crystal	symmetry	case	theory	remark	result
gas-phase dissociation TeMe(CF3)⁻ → Te(CF3) + CH3⁻	-	-	ωB97M-V//ωB97X-D3(BJ)	not checked against measurements	dissociation energy D_0 2.71 eV
one Al atom on unsupported 1H-MoS₂ monolayer at 2% biaxial tensile strain with a closest pair of S vacancies split between the two faces	-	-	RPBE on r²SCAN+rVV10 geometries	not checked against measurements; a trap on the path costs more to leave	out-of-plane migration barrier through the layer from the landing site 1.85 eV
ligand detachment step Rh(CH₃C(O)CHC(CH₂)O)(CH3COCHCOCH3)* → Rh(CH3COCHCOCH3)* + CH₃C(O)CHC(CH₂)O* on Rh(111)	-	acac: acetylacetonate	rev-vdW-DF2	this method puts whole depositions too far uphill	reaction energy at infinite separation of the adsorbed species 0.93 eV
near-interface Si dangling bond (back bonds: 2 Si, 1 O) in Al₂O₃ on Si(001)	-	0.6 Å into the Si from interface 1, the upper (001) face of Si against Al2O3	HSE06	one site in one model; this method failed its lab check; includes rebonding	ΔQ (0/-1) 6.5 amu^½ Å
the gas-phase dissociation SnH2(PH3)⁻ (in loosely held pieces) → SnH(PH3)⁻ (as loosely held pieces) + H	-	-	ωB97M-V//ωB97X-D3(BJ)	not checked against measurements; a ground state's spin is unsure	dissociation energy D_0 2.64 eV
bare, unpassivated NiSi(010) (space group No. 62, Pnma setting, b shortest)	-	surface Ni atom (bonded to 4 Si, and to Cl of the adsorbate; 0.2 Å above the adsorbate-free surface's top heavy atom; one of 2 alike) beside reacted WOCl4 (split into Cl3OW (on Ni and Si) and Cl (on Si)), coverage 0.89 per nm²	r²SCAN+rVV10	the thin slab distorts; the surface is metastable, as it has a lower form; other products may be lower	smallest bond length d(Ni–Si) 2.24 Å; max. Ni-Si bond distance 2.37 Å; distance from surface Ni to the bonded Cl atom of the adsorbate 2.32 Å
breaking of the Si-Ge bond in a cluster model of SiGe, SiH₂(GeH₃)-GeH₃, on reaction with NH₃ in the aqueous phase	-	3 further explicit waters, etchant at 1 mol/L, direct path with no adduct	PBE0-D3(BJ)/SMD//B3LYP-D4	this method missed its lab check; ωB97M-V's barriers for Ge and SiGe are far above those from measured etch rates	Gibbs free energy barrier at 25 °C (largest rise from the reactants or any preceding minimum) 122.3 kJ/mol; per-bond log10 TST rate (rate in s⁻¹) for 1 M etchant at T = 25 °C -8.6
the product complex of the gas-phase silylation Ru(dmpd)2 + SiH4 → Ru(SiH3)(dmpd) + Hdmpd	-	singlet; Hdmpd: 2,4-dimethyl-1,3-pentadiene, dmpd: 2,4-dimethylpentadienyl	PW6B95-D3(BJ)//ωB97X-D3(BJ)	not checked against measurements	298 K enthalpy referenced to the isolated reactants -76.2 kJ/mol
amorphous InGaZnO₄ with a low mass density of 5.53 g cm⁻³	-	Zn atom (bonded to 4 O; 3.65 Å from the defect) at interstitial H (charge -1; as a hydroxyl; nearest metals Zn at 2.4 Å, Zn at 2.6 Å, In at 2.8 Å, Zn at 3.2 Å and In at 3.3 Å)	HSE06 on r²SCAN geometries	such values missed their lab check; a learned potential made the glass; metals trap two of the electrons, and in HSE06 such forms are almost never as stable as charge +1	⁶⁷Zn quadrupole coupling C_Q (eQV_zz/h) -15.6 MHz
(0001) face of AlN with three quarters of its outermost aluminum atoms bound to OH and the remainder to H₂O	-	surface Al atom (bonded to O and 3 N; 1.8 Å below the surface's top heavy atom; one of 12 alike)	HSE06 ΔSCF on r²SCAN+rVV10 geometries	its lab check passed, but had no case like this; the slab has an unscreened polarization field; the surface is metastable, as it has a lower form; its calibration, in a metal, may not carry over	Al 2p3/2 BE (vs. E_vac, one-point calibration to experiment) 78.28 eV
Ta3N5	Cmcm	interstitial B	DD-RSH-CAM	-	shortest B–N bond length, q = +3 1.47 Å
gas-phase dissociative ionization e⁻ + Mo(NtBu)F2 → Mo(NtBu)F⁺ + F + 2 e⁻	-	-	r²SCAN-D4//ωB97X-D3(BJ)	not checked against measurements	thermodynamic threshold energy at 0 K 12.80 eV
the gas-phase reaction TiH(NEtMe)3 → Ti(NEtMe)2 + HNEtMe	-	-	PBE0-D3(BJ)	-	imaginary frequency of the transition state (absolute value) 1234 1/cm; d(Ti-H) of the breaking bond in the transition state 1.867 Å; d(Ti-N) of the breaking bond in the transition state 1.998 Å; dTS(N-H), forming bond 1.308 Å
monoclinic (P21/c) HfO2 with Zr on 50% of the cation sites	-	stress-free, one quasi-random Hf16Zr16O64 cell	PBEsol	not checked against measurements	mean electronic dielectric constant 5.13
diamond cubic Si	Fd-3m	Al on Si's site next to Ga on Si's site, charge -1, spin 1/2, about C3v symmetry, nucleus: Si with 3 Si at 2.34 to 2.35 Å and 1 Al at 2.41 Å, 4.04 Å from the atom with the most spin, mean of 3 alike	PBEsol on HSE06 geometries	the isotropic part lacks core polarization	A_iso(²⁹Si) -7.09 MHz; anisotropic ²⁹Si hyperfine constant b (A∥ = a + 2b) -2.70 MHz
bare W(110) slab	-	reaction Mo(NtBu)2(NMe2)2 → Mo(NtBu)2(NMe2)* + NMe2* (Mo(NtBu)2(NMe2)2 = bis(tert-butylimido)bis(dimethylamido)molybdenum) at a full inhibitor layer of aniline (bound by aniline → C6H6N* + ½ H2; 2.0 per nm²), less one molecule per cell,, 1.48 nm² cell	r²SCAN+rVV10	-	interatomic distance between the reacting molybdenum and nitrogen atoms at the transition state 2.44 Å; interatomic distance between the reacting molybdenum and tungsten atoms at the transition state 2.85 Å; interatomic distance between the reacting nitrogen and tungsten atoms at the transition state 3.11 Å
W substituting for Nb at a (11-20)-oriented 180° domain wall in R3c LiNbO₃	-	the Y wall, charge +1, defect at (0, 0, 0) of the non-polar parent's rhombohedral cell, one defect per 82 Å² of wall	r²SCAN on r²SCAN+rVV10 geometries	not checked against measurements; uncorrected for its images' field, which can attract the wall	energy barrier for the DW to step through the point defect, easy direction of motion 0.225 eV; barrier to the wall stepping through the defect in the less favourable direction 0.227 eV; overall activation energy for the domain wall to cross the defect, easier direction 0.225 eV; overall activation energy for the domain wall to cross the defect, harder direction 0.227 eV
aqueous conversion of [Cu(C2HO4)(H2O)2] (roughly seesaw, singlet, ligand bound by 2 carboxyl O, protonated at carboxyl O) to [Cu(C2HO4)(H2O)] (T-shaped, singlet, ligand bound by 2 carboxyl O, protonated at carboxyl O)	-	balanced by liquid water; ligand, in any protonation state: oxalate	LC-ωPBE-D3(BJ)/SMD//B3LYP-D4 with no outer waters	not checked against measurements	standard Gibbs energy change (ΔG°, 25 °C) -6.1 kJ/mol
Ge_Sn point defect in unsupported puckered 2D SnSe	-	-	rev-vdW-DF2	an unsure charge correction; such values missed their lab check	trap level Et − Ev (+2/0) -0.55 eV; trap depth Ec − Et (+2/0) 1.56 eV; (+2/0) transition level referenced to vacuum -5.08 eV
thermal ALD of Mo on Mo(111) from MoCl5, then N2H4	-	doses: 10 Pa for 2 s then 100 Pa for 10 s, with 5 s purges	a mean-field microkinetic model on r²SCAN+rVV10//rev-vdW-DF2 (worse than guessing on published processes)	this model missed its lab check; saturation is unsure, as dense layers rebuild the surface; no growth of Mo, with solid MoCl2 favoured; that may be false, as this functional puts deposition too far uphill	net Mo GPC at 100 °C 0.00 atoms/nm²
4H-SiC	-	F-Cl pair (Fᵢ–Cl_C), 4H polytype, charge +2, on the C site with 4 Si at 1.89 Å	r2SCAN	-	Bader partial charge q on one carbon atom lying 3.1 Å from the defect center -2.70 e; average net Bader charge of 2 carbon atoms at a distance of 3.2 Å from the defect centre -2.72 e; average net Bader charge of 3 carbon atoms at a distance of 3.7 Å from the defect centre -2.72 e; Bader partial charge q on one silicon atom lying 3.8 Å from the defect center 2.73 e
bare wurtzite ZnO(10-10)	-	etch step COF2(g) → COF (on 1 O and 1 Zn) + F (on 2 Zn) (COF2 breaking its C-F bond), 1.34 nm² cell	r²SCAN+rVV10	the saddle covers only a later part of the step; charges from the smooth valence density	Bader charge QB (reacting Zn, TS) 1.32 e; Bader charge QB (reacting O, TS) -1.24 e; Bader charge QB (reacting C, TS) 2.31 e; Bader charge QB (reacting F, TS) -0.62 e
Cl-doped stepped Ir(211) (one dopant atom on the Ir site 2.2 Å below the surface)	-	Cl relaxes off the site	BEEF-vdW on rescaled rev-vdW-DF2 geometries	the same calculation in rev-vdW-DF2 missed its lab check on pure metals; metastable, as the impurity lies over 1 eV lower away from the site	reaction energy for substituting Cl for Ir, consuming HCl(g) and yielding ½ H₂(g) and Ir(s) 4.57 eV; energy change on moving the impurity to this site from an equivalent site 4.6 Å below the surface -0.46 eV
F⁻ attack on a Ti(OH)₂F-OTi(OH)₃ cluster representing TiO₂ with Ti–O bond rupture in aqueous medium	-	3 further explicit waters, etchant at 1 mol/L, a path on which the metal first binds the new group	r²SCAN-D4/SMD//B3LYP-D4	this method missed its lab check; the change with temperature is unreliable; the metal has fewer neighbors than in many solids, so may react far more easily than its film; the metal may hold too few waters; ωB97M-V's barriers on metals are below measured ones; forms with a further bridge, which can be much lower, were left out	per-bond log10 TST rate (rate in s⁻¹) for 1 M etchant at T = 80 °C 6.6
dried amorphous SiO₂ surface exposing strained Si sites (free OH density 1.4 nm⁻²)	-	reaction [C6H5N]H* + MoO2Cl2 → [C6H5N]MoO2Cl* + HCl at a full inhibitor layer of aniline (bound by aniline → C6H6N* + H*; 1.4 per nm²), less one molecule per cell,, 1.45 nm² cell, gas at 10 Pa	transition-state theory on optB88-vdW//r²SCAN+rVV10	not checked against measurements; one patch of a glass that a learned potential made; the slab has a lower form; with estimated vibrations	decadic logarithm of the rate coefficient in s⁻¹ for reaction out of the adsorbed state at 400 °C 2.5
gas-phase silylation reaction WF₆ + Si₂H₆ → W(SiH₃)F₅ + SiH₃F	-	-	r²SCAN-D4//ωB97X-D3(BJ)	not checked against measurements	ΔH‡(298 K) relative to separated reactants on the singlet surface 188.4 kJ/mol
reaction SiC* → C* + Si* on Ru/Si-terminated CsCl-type RuSi(110)	-	-	harmonic transition-state theory on rev-vdW-DF2	this method missed its lab check on barriers	log10(kf/s⁻¹) at 200 °C 6.5; log10(kf/s⁻¹) at 300 °C 7.6; log10(kf/s⁻¹) at 400 °C 8.3; log10(k_rev/s⁻¹) at 300 °C, per site at unit coverages 9.7
gas-phase reaction Zr(vinyl)4 → ZrH(vinyl)3 + C2H2	-	-	ωB97M-V	not checked against measurements; the saddle lies below the separated products	Δ‡H at 298 K (one step) 152.9 kJ/mol; one-step activation free energy at 298 K and 1 bar 158 kJ/mol; one-step activation free energy at 500 K and 1 bar 160 kJ/mol; one-step activation free energy at 700 K and 1 bar 160 kJ/mol; single-step entropy of activation, ΔS‡, at 298 K and 1 bar -17 J/(mol K)
platinum ad-atom on a free-standing single sheet of hexagonal BN	-	-	dielectric-dependent range-separated hybrid r²SCAN	the conduction band edge is a weakly bound state; such values missed their lab check	trap depth Ec − Et (+1/0) 6.52 eV; trap depth Ec − Et (0/−1) 2.33 eV
gas-phase reaction MoOCl4 + H2 → Mo(O)HCl3 + HCl	-	-	CCSD(T)//PBE0-D3(BJ)	not checked against measurements	reaction enthalpy ΔHr at T = 298 K 37.0 kJ/mol
gas-phase reaction Zn(NH2)2 → Zn(NH2) + NH2	-	-	ωB97M-V//PBE0-D3(BJ)	not checked against measurements	DH_298 (bond dissociation enthalpy) 358.1 kJ/mol; ΔG_rxn at 298 K and 1 bar 313 kJ/mol; ΔG_rxn at 500 K and 1 bar 282 kJ/mol; ΔG_rxn at 700 K and 1 bar 252 kJ/mol
the gas-phase addition MoO2Br2 + NH3 → MoO(NH2)(OH)Br2	-	-	CCSD(T)//ωB97X-D3(BJ)	not checked against measurements	enthalpy change of the reaction at 298 K 33.5 kJ/mol